Computed values

Within r2SCAN+rVV10, Pna21 ZnSiN2(010) on Cmc21 Ca3Ti2O7(110) is found to have an ideal work of separation of 2.25 J/m^2, a shortest distance across the interface of 1.64 angstrom and an interface dipole potential step ΔV of 1.66 eV.

Ba2OTe(001) contacted by ruthenium(10-11) was studied in r2SCAN+rVV10 with HSE06 band edges (remark: this method failed a lab check: a barrier's change between two metals on one substrate), where its electron barrier height equals 0.113 eV and its hole barrier height equals 2.30 eV.

Within r2SCAN+rVV10 with HSE06 band edges, the calcium metaborate (101)/ZrCoBi(100) heterojunction is found to have a valence band discontinuity ΔE_v (positive if higher in CaB2O4) of -4.32 eV and a conduction band discontinuity ΔE_c (positive if higher in CaB2O4) of 1.61 eV.

Within r2SCAN+rVV10, a film of platinum(001) on baddeleyite-type hafnium oxide (−111) (remark: this method failed a lab check: a work of adhesion's change between two substrates) is found to have an ideal work of separation of 1.42 J/m^2, a W_ad (capped at 2γ_metal) of 1.42 J/m^2 and a contact angle θ of 116 degrees.

Within r2SCAN+rVV10 with HSE06 band edges, P4/mmm FePt(101) on P-3m1 CaMg2Bi2(0001) (remark: this method failed a lab check: a barrier's change between two metals on one substrate) is found to have an electron barrier height of 0.405 eV.

the CaFI/zirconium diselenide vdW heterojunction was studied in r2SCAN+rVV10 with HSE06 band edges, where its conduction band discontinuity ΔE_c (positive if higher in CaFI) equals 3.13 eV.

Within r2SCAN+rVV10, thallium indium disulfide (0001) grown on copper indium sulfide (101) is found to have an ideal work of separation of 0.443 J/m^2, a shortest distance across the interface of 2.90 angstrom and an interface dipole potential step ΔV of -1.49 eV.

a-HfO2 with a Co3Nb overlayer was studied in DFT-r2SCAN (remark: a learned potential made the glass), where its Φ_m,vac (separated metal slab) equals 4.15 eV and its work of separation with slabs frozen at the interface geometry equals 2.33 J/m^2.

Fm-3m Al(100) on I4/mmm K2HgO2(110) was studied in r2SCAN+rVV10 (remark: this method failed a lab check: work of separation), where its ideal work of separation equals 1.53 J/m^2.

the zinc selenide (110)/RbTmO2(10-11) heterojunction was studied in r2SCAN+rVV10 with HSE06 band edges (remark: 4f levels left out), where its valence band discontinuity ΔE_v (positive if higher in ZnSe) equals 0.791 eV and its conduction band discontinuity ΔE_c (positive if higher in ZnSe) equals -1.98 eV.

thallium(III) fluoride (101) grown on strontium oxide (100) was studied in r2SCAN+rVV10, where its ideal work of separation equals 1.36 J/m^2, its shortest distance across the interface equals 2.15 angstrom and its interface dipole potential step ΔV equals 2.98 eV.

Within r2SCAN+rVV10 with HSE06 band edges, CaCd2As2(0001) contacted by NdHg(110) (remark: this method failed a lab check: a barrier's change between two metals on one substrate; 4f levels left out) is found to have an electron barrier height of 0.587 eV and a hole barrier height of 0.319 eV.

the AlGaN2(010) [wurtzite (10-10)]/barium bismuthate (001) heterojunction was studied in r2SCAN+rVV10 with HSE06 band edges, where its valence band discontinuity ΔE_v (positive if higher in AlGaN2) equals -0.810 eV and its conduction band discontinuity ΔE_c (positive if higher in AlGaN2) equals 2.99 eV.

Within r2SCAN+rVV10 with HSE06 band edges, the aluminum arsenide (110)/PZT 50/50 (110) [perovskite (100)] heterojunction, fit 2 is found to have a valence band discontinuity ΔE_v (positive if higher in AlAs) of 2.34 eV.

Within r2SCAN+rVV10, magnesium metagermanate (110) grown on Bi2TeO6(111) is found to have an ideal work of separation of 1.14 J/m^2, a shortest distance across the interface of 2.03 angstrom and an interface dipole potential step ΔV of 0.567 eV.

Within r2SCAN+rVV10 with HSE06 band edges, the cesium fluoride (100)/barium germanate (001) heterojunction is found to have a valence band discontinuity ΔE_v (positive if higher in CsF) of -1.22 eV and a conduction band discontinuity ΔE_c (positive if higher in CsF) of 0.625 eV.

V3B4(112) grown on ruthenium(10-10) was studied in r2SCAN+rVV10, where its ideal work of separation equals 4.92 J/m^2, its shortest distance across the interface equals 1.97 angstrom and its contact potential V_c equals -0.124 eV.

the platinum/germanium(111) contact was studied in DFT-r2SCAN, where its interface energy per unit area equals -2.09 J/m^2.

Within r2SCAN+rVV10 with HSE06 band edges, an indium(101) contact to 1L-SnSe (remark: this method failed a lab check: a barrier's change between two contacts, against spectra) is found to have an electron barrier height of 0.581 eV and a hole barrier height of 0.964 eV.

Within r2SCAN+rVV10 with HSE06 band edges, Bi2Al4O9(010) contacted by LaRu2(110) (remark: this method failed a lab check: a barrier's change between two metals on one substrate) is found to have an electron barrier height of 0.304 eV and a hole barrier height of 3.56 eV.

Within r2SCAN+rVV10, Co2FeGa(100) grown on copper(100) is found to have an ideal work of separation of 3.23 J/m^2, a shortest distance across the interface of 2.32 angstrom and a contact potential V_c of -0.371 eV.

Within r2SCAN+rVV10, PaAs(100) grown on Cu3Sn(001) is found to have an ideal work of separation of 1.89 J/m^2, a shortest distance across the interface of 2.44 angstrom and a contact potential V_c of -1.36 eV.

Bi2Al4O9(010) grown on strontium pyroniobate (010) was studied in r2SCAN+rVV10, where its ideal work of separation equals 0.608 J/m^2, its shortest distance across the interface equals 2.57 angstrom and its interface dipole potential step ΔV equals -1.24 eV.

ditantalum boride (101) grown on platinum(110), fit 4 was studied in r2SCAN+rVV10, where its ideal work of separation equals 7.06 J/m^2, its shortest distance across the interface equals 2.10 angstrom and its contact potential V_c equals -1.80 eV.